Simulation summary

Q: What does r2SCAN give for an O atom (bonded to 1 In, 1 Ga and 1 Zn; 3.26 Å from the defect) at an O vacancy holding two H (charge 0; as two H on metals; the missing O was bonded to 2 Ga and 2 Zn; nearest metals Zn at 1.9 Å, Ga at 2.0 Å, Ga at 2.1 Å, Zn at 2.4 Å and Zn at 3.4 Å) in amorphous mixed oxide of indium, gallium and zinc in the atomic proportions 1:3:2 (remark: such values missed their lab check; a learned potential made the glass)?
A: The oxygen-17 quadrupolar coupling C_Q is 6.65 MHz and the electric field gradient asymmetry parameter is 0.37.

Task: estimate the result of a mean-field microkinetic model on r²SCAN+rVV10//rev-vdW-DF2 (worse than guessing on published processes) for thermal ALD of Ni2Al3 on Al-terminated Ni2Al3(10-11) from Ni(dmap)2, then Al(CH3CH(CH2)CH3)3 (doses: 10 Pa for 2 s then 100 Pa for 10 s, with 5 s purges, dmap: 1-dimethylamino-2-propoxide) (remark: this model missed its lab check; growth from the precursor alone may be false; the precursor already loosens a ligand as it lands; the model has no sink for the precursor's carbon, so any that stays limits growth; saturation is unsure, as dense layers rebuild the surface; growth, with solid C favoured; the co-reactant alone keeps depositing its own metal; not yet steady).
Answer: net number of Al atoms deposited per unit area per cycle at 300 °C 1.7 atoms/nm² and net number of Ni atoms deposited per unit area per cycle at 300 °C 1.5 atoms/nm²

Q: What does ωB97M-V/SMD//B3LYP-D4 with no outer waters give for the aqueous species VO(H3SiO4)2(H2O)3⁺ (distorted octahedral, singlet, ligand bound by 2 O, protonated at O ×6; ligand, in any protonation state: silicate)?
A: The q_IAO(V) is 1.50 e, the mean IAO partial charge per coordinated H3SiO4 is -0.30 e, the intrinsic atomic orbital (IAO) partial charge of the oxo ligand is -0.37 e, the mean net charge per inner-sphere water molecule in the intrinsic atomic orbital basis is 0.16 e and the intrinsic atomic orbital (IAO) charge of the most positive hydrogen is 0.453 e.

Task: estimate the rev-vdW-DF2 result for the saddle-point configuration for an inward F hop at the Al-terminated NiAl(100) surface (the weakest-bound atom of a 4.5 F atoms/nm² adlayer (3 per cell), others kept on the surface, between its most stable site within 2.15 Å below the surface and that 2.15–4.3 Å deep).
Answer: height of the fluorine atom over the uppermost atoms of the pristine surface -3.82 Å, closest fluorine–aluminum contact distance 1.81 Å, closest fluorine–nickel contact distance 2.01 Å, distance from F to its nearest F neighbor in the adlayer 6.75 Å and Bader effective charge of F -1.01 e

Task: estimate the RPBE//r²SCAN+rVV10 result for the reaction O-H* + O-Sb(OEt)2* → (O)2Sb(OEt)* + EtOH (later ligand exchange; following O-H* + Sb(OEt)3 → O-Sb(OEt)2* + EtOH; the grafted Sb is bonded to one O of the surface) on amorphous SiO2 with 4.1 OH per nm² (1.45 nm² cell) (remark: r2SCAN+rVV10 missed its lab check on barriers; one patch of a glass that a learned potential made).
Answer: activation barrier 0.31 eV, barrier for the back reaction of the adsorbed products 0.04 eV and overall barrier height, largest energy difference between any state and a later, higher one, counting desorption 0.31 eV

Task: estimate the PBE0-D3(BJ)//ωB97X-D3(BJ) result for gaseous Ru(NH2)2Cl2.
Answer: triplet energy relative to the singlet state 25.9 kJ/mol

Task: estimate the r2SCAN result for the V_Te–H_i center in zinc-blende cadmium telluride [F-43m, #216] (charge -1, C2v symmetry, local vibrational mode: the 2nd highest of 3, a bend or wag of H across its bonds to Cd and Cd) (remark: the cell may be too small).
Answer: harmonic vibrational wavenumber 573 cm^-1, harmonic frequency calculated in the 64-atom host supercell with one k-point 563 cm^-1 and harmonic vibrational frequency of the deuterated defect (H → D) 407 cm^-1

Task: estimate the HSE06 on r²SCAN+rVV10 geometries result for Ca-doped rocksalt GaN with 18.8% cation substitution and charge-compensating vacancies on 6.25% of the nitrogen sites (relaxed lattice parameters and positions (zero stress), one Ga39Ca9N45 SQS, no configurational averaging) (remark: not checked against measurements).
Answer: valence band offset relative to the wurtzite phase (anion-aligned) 0.24 eV and ΔCBM vs. wurtzite, anion alignment 0.79 eV

Task: estimate the HSE06 result for the Al_Ge–Si_Ge center in tetragonal germanium dioxide (charge 0, spin 1/2, about Cs symmetry, nucleus: O with 3 Ge at 1.89 to 1.90 Å, 2.7 Å from the atom with the most spin, mean of 2 alike).
Answer: oxygen-17 hyperfine interaction tensor eigenvalue closest to zero 1.70 MHz, ¹⁷O HFC principal value Aii (second largest in magnitude) 2.00 MHz, ¹⁷O A-tensor eigenvalue of largest magnitude -9.89 MHz and core-polarisation term of the isotropic ¹⁷O HFCC 2.93 MHz

Task: estimate the r2SCAN result for Re migration by the vacancy mechanism in Pd2Si [P-62m] (on Pd's site, paired with a vacancy of Pd).
Answer: Bader charge on Re at the saddle point -0.31 e, magnetic moment of Re at the transition state 0.99 Bohr magnetons, relaxation volume at the saddle point -0.2 Å^3, closest Re-Si contact in the saddle-point configuration 2.36 Å and closest Re-Pd contact in the saddle-point configuration 2.81 Å

Task: estimate the rev-vdW-DF2 result for the dissociation of CoH(PF3)4* into CoH(PF3)3* and PF3* on the Co/Si-terminated CoSi(100) surface precovered with 14.1 Si atoms per nm² (A = 1.56 nm²) (remark: this method missed its lab check on clean surfaces' barriers).
Answer: barrier height from the adsorbed reactant to the transition state 1.25 eV and transition-state energy relative to the gas-phase reactant 0.60 eV

Task: estimate the HSE06 result for near-interfacial O_i defect in an a-Al2O3/a-InGaZnO4 stack (on the a-InGaZnO4 side, 4.4 Å from interface 1, bonds: 2 O at charge +2, 2 Ga and 1 Zn at charge -2, Fermi level at the valence band maximum of a-InGaZnO4, chemical potential from O2 molecules) (remark: one site in one model; includes a wider rearrangement of the stack; its depth differs with its charge; not checked against measurements).
Answer: formation energy of the +2 charge state -1.16 eV